DFT results

Within PBEsol+D3(BJ), Ga4S4TeSe in Imm2, #44 (remark: doubtful: it includes the strain energy of another functional's geometry) is found to have an alloy formation enthalpy from the I41md parent compounds Ga2S2Te and Ga2S2Se of 1.865 meV per atom.